{"compound": "clean Pt(111) vs. amorphous SiO2 with 4.1 OH/nm²", "system": "initial uptake of HfCl4 after the inhibitor bis(dimethylamino)dimethylsilane (100 Pa; a full layer wherever it stays), gas-phase precursor at a pressure of 10 Pa", "method": "transition-state theory on rev-vdW-DF2//r2SCAN+rVV10 (no better than guessing on published processes)", "remark": "this method missed its lab check on sticking probabilities; first steps on ideal surfaces, not a film's selectivity; one patch of a glass that a learned potential made; the slab has a lower form; this approach missed its lab check on selectivity; uptake on Pt(111) may be too high; uptake on SiO2 is rough", "log10 of the uptake rate on Pt(111) over that on SiO2 (150 °C)": 1.6, "log10 of the uptake rate on Pt(111) over that on SiO2 (250 °C)": 2.2}